When a two-dimensional (2D) nanosheet of InTe is calculated with PET-OMat-S (machine-learned potential) (remark: without LO-TO splitting), the highest Γ-point phonon frequency is 193 cm^-1. We ran r2SCAN meta-GGA on monoclinic TiNb2HfO8 (Pm) and found that its length of lattice vector a is 4.799 Å, its b-axis lattice constant is 3.038 Å, its c is 9.587 Å, its mass per unit volume is 6.417 g/cm3, its mean nearest-neighbour distance is 1.994 Å and its conventional-cell β is 90.04 °. We ran MACE-MPA-0 (machine-learned potential) on rhombohedral Ta2LiNaO6 (R3) (remark: without LO-TO splitting) and found that its highest Γ-point phonon frequency is 917 cm^-1. When rhombohedral Ni4GeSi3 (R3) is calculated with vdW-DF-C09, the V/N is 12 Å³ per atom. We ran PBE+D3(BJ) on tetragonal BiOCl (P4/nmm) (pressure: 4 GPa) and found that its static relative permittivity is 30. We ran DFT (PBE) on rhombohedral FeMgO2 (R-3m) (uniaxial strain ∥ [1-100]: +3%) and found that its length of lattice vector a is 3.051 Å, its c is 15.06 Å, its mass per unit volume is 4.691 g/cm3, its mean nearest-neighbour distance is 2.118 Å, its shortest Mg nearest-neighbour distance is 2.097 Å and its maximum first-shell bond length around magnesium is 2.143 Å. We ran DFT (PBEsol) on rhombohedral NiCo3Ru3 (R3m) (+3% [0001] uniaxial strain, lateral dimensions fixed) and found that its calculated electronic band gap is 0.0 eV. When orthorhombic TiW2ZrSi4 (Pmm2) (pressure: 4 GPa) is calculated with DFT (PBE), the V/N is 15 Å³ per atom. When rhombohedral MnCdSSe (R3m) is calculated with DFT (PBE) (remark: not the ground state), the magnetization M is 1.2 μB/atom. We ran SevenNet-0 (machine-learned potential) on rhombohedral BaTiO3 (R3m) and found that its relative energy vs. the Pm-3m polymorph is -12.91 meV atom⁻¹. We ran PET-MAD-S 1.6 (machine-learned potential) on WMoO4 (P-421m) and found that its V/N is 11 Å³ per atom. When hexagonal WNbSe4 (P-6m2) is calculated with PBE+D3(BJ), the mass per unit volume is 8.076 g/cm3, the mean nearest-neighbour distance is 2.565 Å, the length of lattice vector a is 3.361 Å, the c is 12.46 Å and the avg. NN distance at the Nb site (6 neighbors) is 2.581 Å. We ran DFT (PBE) on tetragonal TaRuBa2O6 (P4/mmm) (+2% biaxial strain parallel to (001)) and found that its lattice strain perpendicular to the (001) planes is -0.962 %. When monoclinic Ti6C5N (C2/m) is calculated with DFT-LDA, the average DOS within approximately ±0.4 eV of the Fermi level is 0.199 states/eV per atom. When a two-dimensional (2D) nanosheet of TiBr3 (in-plane strain: +1.5%, biaxial) is calculated with DFT (PBEsol), the mean nearest-neighbour distance is 2.559 Å, the separation of the outermost nuclei along the surface normal is 2.982 Å, the shortest Br nearest-neighbour distance is 2.559 Å and the maximum first-shell bond length around bromine is 2.559 Å. When tetragonal SnAlCe (I4_1md) (-1.6% biaxial strain parallel to (001)) is calculated with DFT (PBEsol), the length of lattice vector a is 4.283 Å, the c is 15.96 Å, the mass per unit volume is 6.483 g/cm3, the mean nearest-neighbour distance is 2.803 Å, the shortest Ce nearest-neighbour distance is 3.289 Å and the maximum first-shell bond length around cerium is 3.452 Å. When rock-salt ZrAs is calculated with SevenNet-0 (machine-learned potential), the polycrystalline P-wave velocity is 5.271 km s⁻¹, the S-wave velocity of the polycrystalline material is 2.553 km s⁻¹ and the Debye temperature from elastic constants is 311.7 K. When monoclinic AlB5N4P2 (Cm) (pressure: 2 GPa) is calculated with r2SCAN+rVV10, the calculated electronic band gap is 0.6 eV. We ran HSE06@PBE on Zn4GeSiO8 (I-4) (+1.5% uniaxial strain along [001], other dimensions held) and found that its calculated electronic band gap is 4.2 eV. We ran DFT-LDA on RbSnBr3 (Pm-3m) and found that its bulk modulus K is 24 GPa. When rhombohedral Al2AsSb (R3m) (uniaxial strain ∥ [11-20]: +2%) is calculated with DFT (PBEsol), the lowest zone-center optical phonon frequency (negative if imaginary) is 55.32 cm^-1. We ran SevenNet-l3i5 (machine-learned potential) on cubic NiFe3Si (P2_13) (+1.2% biaxial strain parallel to (001)) and found that its strain energy per atom is 2.287 meV atom⁻¹ and its mean in-plane normal stress in the tension-positive convention is 2.668 GPa. When tetragonal Zr2PbSnO6 (P4/mmm) is calculated with HSE06@PBE, the calculated electronic band gap is 3.1 eV. When tetragonal SnHf3O8 (P-4m2) is calculated with GW (G0W0@PBE), the calculated direct gap Eg,dir is 4.057 eV.